DFT results

Within r2SCAN meta-GGA, Ni₃Cu₃Sn₂ in Pmm2, orthorhombic (+3% equibiaxial strain in (100), other strain components zero) is found to have an electronic density of states near the Fermi level (within about 0.2 eV) of 0.532 states/eV per atom, a strain energy per atom of 22.05 meV per atom and an average in-plane normal stress (+ tensile, − compressive) of 8.430 GPa.

B2 AuMn in Pm3̄m, cubic was studied in DFT (PBEsol) (remark: not the ground state), where its electronic density of states near the Fermi level (within about 0.2 eV) equals 0.607 states/eV per atom, its mean Fermi velocity ⟨vF⟩ equals 6.210 10⁵ m/s, its degree of spin polarisation around EF equals -48.29 % and its largest atomic spin magnetic moment equals 3.728 μ_B. Experiment gives AuMn (body-centred tetragonal, c/a < 1, P4/mmm) an ordered moment of 4.2 μB (for Mn).

Within DFT-LDA, SrTaNb₂O₆ in Amm2, orthorhombic (remark: doubtful) is found to have an electronic density of states near the Fermi level (within about 0.2 eV) of 0.334 states/eV per atom.

Within revPBE, CsCl-type RuSi in Pm-3m (on the lattice of RuAl) (remark: doubtful) is found to have an electronic density of states near the Fermi level (within about 0.2 eV) of 0.146 states/eV per atom.

Within DFT-LDA, Bi-IV is found to have an electronic density of states near the Fermi level (within about 0.2 eV) of 0.517 states/eV per atom.

ZnO in P4/nmm, tetragonal was studied in r2SCAN+rVV10 (remark: doubtful), where its electronic density of states near the Fermi level (within about 0.2 eV) equals 0.024 states/eV per atom.

Pd₂CoNiGe₂ in P6̄m2, hexagonal was studied in DFT (PBEsol), where its electronic density of states near the Fermi level (within about 0.2 eV) equals 0.586 states/eV per atom.

Within DFT (PBE), MgAg₂In in Fm3̄m, cubic is found to have an electronic density of states near the Fermi level (within about 0.2 eV) of 0.216 states/eV per atom and a mean Fermi velocity ⟨vF⟩ of 13.74 10⁵ m/s.

IrGe in Pnma, orthorhombic was studied in r2SCAN meta-GGA, where its electronic density of states near the Fermi level (within about 0.2 eV) equals 0.510 states/eV per atom.

Within LAK, Sr₂Pd₂In in C2/c, monoclinic is found to have an electronic density of states near the Fermi level (within about 0.2 eV) of 0.359 states/eV per atom.

EuSrSeTe in R3m, rhombohedral (-4.5% axial strain along [0001] at fixed cross-section) was studied in DFT (PBE) (remark: doubtful), where its electronic density of states near the Fermi level (within about 0.2 eV) equals 0.491 states/eV per atom and its degree of spin polarisation around EF equals 84.06 %.

NaMoN₃ in Pm3̄m, cubic was studied in DFT (PBEsol) (remark: doubtful), where its electronic density of states near the Fermi level (within about 0.2 eV) equals 0.611 states/eV per atom.